Computed values

(111) cleavage with Ir replacing Co atoms at the fracture plane in CoSi2 (Fm-3m) (fluorite-type structure, 2.05 Ir per nm² or 1 per 4 primitive cells of the plane, neutral cell, cut between atomic planes 1.53 Å apart, with Si outermost on both sides) was studied in r2SCAN+rVV10 on r2SCAN geometries (remark: not checked against measurements), where its change in relaxed work of separation per Ir atom (bulk-to-surface segregation energy, negative if embrittling) equals -0.44 eV, its relaxed (W_sep − W_sep,pure)/W_sep,pure equals -3.8 % and its relaxed work of separation W_sep (both surfaces combined) equals 3.70 J/m^2. Within RPBE on rescaled PBEsol geometries, cleavage through a sheet of Ir on Co sites in the (0001) plane of Co (P63/mmc) (4.78 Ir per nm² or 1 per 4 primitive cells of the plane, neutral cell, cut between atomic planes 1.98 Å apart) (remark: the same calculation in PBEsol missed its lab check) is found to have a change in relaxed work of separation per Ir atom (bulk-to-surface segregation energy, negative if embrittling) of -0.18 eV and a relaxed (W_sep − W_sep,pure)/W_sep,pure of -3.5 %.